Simulation summary

- Hf$_{3}$Co$_{4}$Si$_{4}$ [No. 71]: DFT (r2SCAN) theoretical density 9.73 g/cm³, signed distance to the hull of all other phases (positive above) 14 meV atom⁻¹, cohesive energy of the solid 5.89 eV per atom, electronic density of states at the Fermi level N(E$_{F}$) 0.44 per eV per atom
- β-TaON [P21/c]: r²SCAN+D4 theoretical density 11.00 g/cm³, signed distance to the hull of all other phases (positive above) -70 meV atom⁻¹
- Gd$_{2}$W$_{4}$O$_{15}$ [No. 14]: DFT (r2SCAN) theoretical density 6.24 g/cm³, signed distance to the hull of all other phases (positive above) 24 meV atom⁻¹, cohesive energy of the solid 6.64 eV per atom
- Ac$_{4}$BiTe$_{3}$ [No. 139]: DFT (r2SCAN) theoretical density 8.08 g/cm³, signed distance to the hull of all other phases (positive above) -3 meV atom⁻¹, cohesive energy of the solid 4.56 eV per atom, electronic density of states at the Fermi level N(E$_{F}$) 0.51 per eV per atom
- YbAu$_{2}$ [No. 139]: DFT (r2SCAN) theoretical density 15.07 g/cm³, signed distance to the hull of all other phases (positive above) -38 meV atom⁻¹, cohesive energy of the solid 3.78 eV per atom, electronic density of states at the Fermi level N(E$_{F}$) 1.49 per eV per atom
- MgAl [No. 123]: DFT (r2SCAN) theoretical density 2.27 g/cm³, signed distance to the hull of all other phases (positive above) 23 meV atom⁻¹, cohesive energy of the solid 2.65 eV per atom, electronic density of states at the Fermi level N(E$_{F}$) 0.37 per eV per atom
- defect chalcopyrite HgAl$_{2}$S$_{4}$: r²SCAN+rVV10 theoretical density 4.07 g/cm³, signed distance to the hull of all other phases (positive above) -17 meV atom⁻¹, cohesive energy of the solid 3.92 eV per atom [experimental value: density = 4.11 g/cm³ (tetragonal, chalcopyrite type, X-ray density)]
- Nb$_{8}$Fe [No. 148]: r²SCAN+rVV10 theoretical density 8.60 g/cm³, signed distance to the hull of all other phases (positive above) 61 meV atom⁻¹, cohesive energy of the solid 6.51 eV per atom, electronic density of states at the Fermi level N(E$_{F}$) 1.03 per eV per atom
- Zn$_{2}$Fe$_{7}$O$_{12}$ [No. 141]: r²SCAN+U theoretical density 5.21 g/cm³, signed distance to the hull of all other phases (positive above) 6 meV atom⁻¹
- Sc$_{2}$CuSi$_{3}$ [No. 69]: DFT (r2SCAN) theoretical density 4.00 g/cm³, signed distance to the hull of all other phases (positive above) 16 meV atom⁻¹, cohesive energy of the solid 4.97 eV per atom, electronic density of states at the Fermi level N(E$_{F}$) 0.29 per eV per atom
- CuV$_{2}$O$_{6}$ [No. 2]: DFT (r2SCAN) theoretical density 3.93 g/cm³, signed distance to the hull of all other phases (positive above) -5 meV atom⁻¹, cohesive energy of the solid 5.49 eV per atom
- ErGe2Ni2 [I4/mmm]: DFT (r2SCAN) theoretical density 9.13 g/cm³, signed distance to the hull of all other phases (positive above) -37 meV atom⁻¹, electronic density of states at the Fermi level N(E$_{F}$) 0.60 per eV per atom
- antiperovskite Ti3TlN: DFT (r2SCAN) theoretical density 8.07 g/cm³, signed distance to the hull of all other phases (positive above) 37 meV atom⁻¹, cohesive energy of the solid 5.05 eV per atom, electronic density of states at the Fermi level N(E$_{F}$) 0.43 per eV per atom
- Mg2IrSn [F-43m]: DFT (r2SCAN) theoretical density 8.62 g/cm³, signed distance to the hull of all other phases (positive above) 196 meV atom⁻¹, cohesive energy of the solid 3.71 eV per atom, electronic density of states at the Fermi level N(E$_{F}$) 0.32 per eV per atom
- Cr2O3(PO4) [P21]: r²SCAN+U theoretical density 3.02 g/cm³, signed distance to the hull of all other phases (positive above) 32 meV atom⁻¹
- Zn2Si2SbAs3 [C2]: DFT (r2SCAN) theoretical density 4.84 g/cm³, signed distance to the hull of all other phases (positive above) 32 meV atom⁻¹, cohesive energy of the solid 3.12 eV per atom
- Sr$_{6}$BiO$_{8}$ [No. 225]: DFT (r2SCAN) theoretical density 5.33 g/cm³, signed distance to the hull of all other phases (positive above) 34 meV atom⁻¹, cohesive energy of the solid 5.01 eV per atom, electronic density of states at the Fermi level N(E$_{F}$) 0.20 per eV per atom
- ScNi$_{6}$Ge$_{4}$ [No. 166]: DFT (r2SCAN) theoretical density 8.16 g/cm³, signed distance to the hull of all other phases (positive above) 84 meV atom⁻¹, cohesive energy of the solid 4.67 eV per atom, electronic density of states at the Fermi level N(E$_{F}$) 0.79 per eV per atom
- YTaRu2 [Fm-3m]: DFT (r2SCAN) theoretical density 11.36 g/cm³, signed distance to the hull of all other phases (positive above) 88 meV atom⁻¹, cohesive energy of the solid 6.52 eV per atom, electronic density of states at the Fermi level N(E$_{F}$) 0.14 per eV per atom
- B$_{2}$AsP [No. 122]: r²SCAN+rVV10 theoretical density 4.21 g/cm³, signed distance to the hull of all other phases (positive above) 9 meV atom⁻¹, cohesive energy of the solid 5.11 eV per atom
- Y$_{2}$N [No. 166]: DFT (r2SCAN) theoretical density 5.02 g/cm³, signed distance to the hull of all other phases (positive above) 78 meV atom⁻¹, cohesive energy of the solid 5.58 eV per atom, electronic density of states at the Fermi level N(E$_{F}$) 0.34 per eV per atom
- Ca$_{4}$Ni$_{3}$C$_{5}$ [No. 12]: DFT (r2SCAN) theoretical density 3.54 g/cm³, signed distance to the hull of all other phases (positive above) -23 meV atom⁻¹, cohesive energy of the solid 5.29 eV per atom, electronic density of states at the Fermi level N(E$_{F}$) 0.20 per eV per atom
- Co$_{2}$FeSn [No. 31]: DFT (r2SCAN) theoretical density 8.91 g/cm³, signed distance to the hull of all other phases (positive above) 249 meV atom⁻¹, cohesive energy of the solid 4.21 eV per atom, electronic density of states at the Fermi level N(E$_{F}$) 0.63 per eV per atom
- Sc$_{2}$SiI$_{2}$ [No. 166]: r²SCAN+D4 theoretical density 4.36 g/cm³, signed distance to the hull of all other phases (positive above) 18 meV atom⁻¹
- ScMg$_{8}$ [No. 139]: DFT (r2SCAN) theoretical density 1.95 g/cm³, signed distance to the hull of all other phases (positive above) 10 meV atom⁻¹, cohesive energy of the solid 1.97 eV per atom, electronic density of states at the Fermi level N(E$_{F}$) 0.48 per eV per atom
- Zn$_{2}$GeS$_{4}$ [No. 82]: DFT (r2SCAN) theoretical density 3.80 g/cm³, signed distance to the hull of all other phases (positive above) 18 meV atom⁻¹
- CdGe$_{2}$O$_{5}$ [No. 2]: r²SCAN+rVV10 theoretical density 6.32 g/cm³, signed distance to the hull of all other phases (positive above) 9 meV atom⁻¹, cohesive energy of the solid 4.73 eV per atom
- Ta$_{2}$NbMoTe$_{8}$ [No. 44]: vdW-DF3-opt2 theoretical density 8.41 g/cm³, signed distance to the hull of all other phases (positive above) 31 meV atom⁻¹, electronic density of states at the Fermi level N(E$_{F}$) 0.76 per eV per atom
- Ba$_{2}$HfTiO$_{6}$ [No. 99]: DFT (r2SCAN) theoretical density 7.19 g/cm³, signed distance to the hull of all other phases (positive above) 2 meV atom⁻¹, cohesive energy of the solid 6.75 eV per atom
- Y$_{3}$Au$_{4}$Zn$_{2}$ [No. 38]: r²SCAN+rVV10 theoretical density 10.67 g/cm³, signed distance to the hull of all other phases (positive above) 12 meV atom⁻¹, cohesive energy of the solid 4.30 eV per atom, electronic density of states at the Fermi level N(E$_{F}$) 0.57 per eV per atom
- Ga$_{2}$TeS$_{2}$ [No. 109]: r²SCAN+rVV10 theoretical density 4.32 g/cm³, signed distance to the hull of all other phases (positive above) -18 meV atom⁻¹, cohesive energy of the solid 3.61 eV per atom
- huntite (CaMg$_{3}$(CO$_{3}$)$_{4}$): DFT (r2SCAN) theoretical density 2.89 g/cm³, signed distance to the hull of all other phases (positive above) 5 meV atom⁻¹, cohesive energy of the solid 5.85 eV per atom [experimental value: density = 2.88 g/cm³ (huntite, X-ray)]